Crystal  System  Functional  Remark  Result
attack of OH⁻ on SiF3-OSn(OH)3 (a cluster representing tin silicate) that breaks the Si–O bond in water  3 further explicit waters, etchant at 1 mol/L, an alternative to the lowest path found, associative path  r2SCAN-D4/SMD//B3LYP-D4  this method missed its lab check; the metal has fewer neighbors than in many solids, so may react far more easily than its film; the metal may hold too few waters; forms with a further bridge, which can be much lower, were left out  activation free energy at 25 °C (largest rise from the reactants or any earlier minimum) 25.4 kJ/mol
aqueous cleavage of the Si-Si bond of SiH-Si at a corner of a ten-atom cage cut from silicon and capped with H, as on a (111) face (a cluster model of silicon) by water (helped by H3PO4)  3 further explicit waters, etchant at 1 mol/L, associative path  ωB97M-V/SMD//B3LYP-D4  this method missed its lab check  activation free energy at 25 °C (largest rise from the reactants or any earlier minimum) 158.6 kJ/mol; log10 k (Eyring, per bond, k in s⁻¹, 25 °C, 1 M etchant) -15.0; dilute-limit log k at 25 °C (k = second-order Eyring rate constant per bond in M⁻¹ s⁻¹) -15.0
the aqueous cleavage of the Si-O bond of Si(NH2)2(OH)-OSiH3 (a cluster model of silicon oxynitride) by F⁻ with NH4⁺  3 further explicit waters, etchant at 1 mol/L, its parts already together, associative path  PBE0-D3(BJ)/SMD//B3LYP-D4  this method missed its lab check; probably overstates the barrier, as another protonated group would leave first  Gibbs free energy barrier at 25 °C (largest rise from the reactants or any preceding minimum, including off-path minima) 71.2 kJ/mol; decadic logarithm of the Eyring–Polanyi rate per bond in s⁻¹ at 25 °C with the pre-formed etchant complex at 1 mol dm⁻³ 0.3
the aqueous cleavage of the Al-As bond of AlCl2(H2O)-AsH2 (a cluster model of AlAs) by H3PO4  3 further explicit waters, etchant at 1 mol/L, an alternative to the lowest path found, a path on which the metal first binds the new group  ωB97M-V/C-PCM//B3LYP-D4  this method missed its lab check; the metal has fewer neighbors than in many solids, so may react far more easily than its film; the metal may hold too few waters; ωB97M-V's barriers on metals are below measured ones  activation free energy at 25 °C (largest rise from the reactants or any earlier minimum) 80.2 kJ/mol
aqueous Sn(OH)3-OSn(OH)3 + OH⁻ reaction (Sn–O cleavage, SnO2 cluster model)  3 further explicit waters, etchant at 1 mol/L, hydrolysis  LC-ωPBE-D3(BJ)/SMD//B3LYP-D4  this method missed its lab check; the metal has fewer neighbors than in many solids, so may react far more easily than its film; the metal may hold too few waters; ωB97M-V's barriers on metals are below measured ones; forms with a further bridge, which can be much lower, were left out  activation free energy at 25 °C (largest rise from the reactants or any earlier minimum) 45.9 kJ/mol; log10 k (Eyring, per bond, k in s⁻¹, 25 °C, 1 M etchant) 4.7
aqueous acid attack by H3O⁺ on cluster-modeled AlN (AlF2(H2O)-NHAl(OH)2(H2O)) with hydrolytic Al-N bond rupture  3 further explicit waters, etchant at 1 mol/L, hydrolysis  LC-ωPBE-D3(BJ)/SMD//B3LYP-D4  this method missed its lab check; the metal has fewer neighbors than in many solids, so may react far more easily than its film; the metal may hold too few waters; ωB97M-V's barriers on metals are below measured ones; forms with a further bridge, which can be much lower, were left out  activation free energy at 25 °C (largest rise from the reactants or any earlier minimum) 64.8 kJ/mol; log10 k (Eyring, per bond, k in s⁻¹, 25 °C, 1 M etchant) 1.4
aqueous oxidation of the Si-Si bond of SiH2(NH2)-SiH3 (a cluster model of silicon-rich nitride) by H2O2  3 further explicit waters, etchant at 1 mol/L, an alternative to the lowest path found, multistep oxidation  r2SCAN-D4/SMD//B3LYP-D4  this method missed its lab check; rough, as a constrained structure stands in for a saddle  activation free energy at 25 °C (largest rise from the reactants or any earlier minimum) 65.4 kJ/mol
H2O2 cleavage of the In-N bond in InF2(H2O)-NHIn(OH)2(H2O), a cluster model of InN, in aqueous solution, with the O-O bond of H2O2 left intact  3 further explicit waters, etchant at 1 mol/L, an alternative to the lowest path found, a path on which the metal first binds the new group  LC-ωPBE-D3(BJ)/SMD//B3LYP-D4  this method missed its lab check; the metal has fewer neighbors than in many solids, so may react far more easily than its film; the metal may hold too few waters; ωB97M-V's barriers on metals are below measured ones; forms with a further bridge, which can be much lower, were left out  activation free energy at 25 °C (largest rise from the reactants or any earlier minimum) 73.6 kJ/mol
H3PO4-promoted aqueous Si–Br hydrolysis in Si(SiH3)3–Br (a model cluster for Si after halogen etching)  3 further explicit waters, etchant at 1 mol/L, associative path  PBE0-D3(BJ)/SMD//B3LYP-D4  this method missed its lab check; another of the molecules may react from a side branch more easily; rough, as its top isn't a saddle  activation free energy at 25 °C (largest rise from the reactants or any earlier minimum) 36.4 kJ/mol; log10 k (Eyring, per bond, k in s⁻¹, 25 °C, 1 M etchant) 6.4
Si(NH2)2F-NHSiH3 + HCl reaction in water (Si–N bond breaking, silicon nitride cluster model)  3 further explicit waters, etchant at 1 mol/L, its parts already together, associative path  ωB97M-V/C-PCM//B3LYP-D4  this method missed its lab check; probably overstates the barrier, as another protonated group would leave first; another of the molecules may react from a side branch more easily; ωB97M-V's Si-N barriers are far below those from measured etch rates  activation free energy at 25 °C (largest rise from the reactants or any earlier minimum) 75.2 kJ/mol; decadic logarithm of the Eyring–Polanyi rate per bond in s⁻¹ at 25 °C with the pre-formed etchant complex at 1 mol dm⁻³ -0.4
the aqueous cleavage of the Si-O bond of Si(OH)2F-OSi(OH)3 (a cluster model of SiO2) by acid hydrolysis with H3O⁺  2 further explicit waters, etchant at 1 mol/L, an alternative to the lowest path found, associative path  r2SCAN-D4/SMD//B3LYP-D4  this method missed its lab check; probably too high, as the hydronium must stay beside the bond  activation free energy at 25 °C (largest rise from the reactants or any earlier minimum) 76.7 kJ/mol
wet-etch step in which aqueous F⁻ breaks the Si-O bond of the SiO2 cluster model Si(OH)2F-OSiH3  no further explicit waters, etchant at 1 mol/L, associative path  ωB97M-V/C-PCM//B3LYP-D4  this method missed its lab check; with so few waters the barrier may be far off  activation free energy at 25 °C (largest rise from the reactants or any earlier minimum) 67.7 kJ/mol; log10 k (Eyring, per bond, k in s⁻¹, 25 °C, 1 M etchant) 0.9
Si-O bond breaking by H3PO4(aq) in SiO2 modeled as a Si(OH)3-OSi(OH)3 cluster  3 further explicit waters, etchant at 1 mol/L, an alternative to the lowest path found, associative path  r2SCAN-D4/SMD//B3LYP-D4  this method missed its lab check  activation free energy at 25 °C (largest rise from the reactants or any earlier minimum) 71.7 kJ/mol
Ge-Ge bond of the germanium cluster model Ge(GeH3)3-GeH3 undergoing oxidation by H2O2 plus HCl in aqueous solution  3 further explicit waters, etchant at 1 mol/L, its parts already together, one-step oxidation  r2SCAN-D4/SMD//B3LYP-D4  this method missed its lab check; ωB97M-V's barriers for Ge and SiGe are far above those from measured etch rates  activation free energy at 25 °C (largest rise from the reactants or any earlier minimum) 93.4 kJ/mol; decadic logarithm of the Eyring–Polanyi rate per bond in s⁻¹ at 25 °C with the pre-formed etchant complex at 1 mol dm⁻³ -3.6
aqueous reaction in which water splits the Si-O bond of the Al-silicate cluster SiF3-OAl(OH)2(H2O)  3 further explicit waters, in pure water, associative path  r2SCAN-D4/SMD//B3LYP-D4  this method missed its lab check; the metal has fewer neighbors than in many solids, so may react far more easily than its film; the metal may hold too few waters; forms with a further bridge, which can be much lower, were left out  activation free energy at 25 °C (largest rise from the reactants or any earlier minimum) 41.4 kJ/mol; lg(k/s⁻¹) per bond from Eyring theory in pure H2O at 25 °C 5.5
cleavage of the Si-N bond in SiF3-NHSiF3 (a Si3N4 model cluster) by aqueous F⁻  3 further explicit waters, etchant at 1 mol/L, an alternative to the lowest path found, associative path  r2SCAN-D4/SMD//B3LYP-D4  this method missed its lab check; ωB97M-V's Si-N barriers are far below those from measured etch rates  activation free energy at 25 °C (largest rise from the reactants or any earlier minimum) 43.8 kJ/mol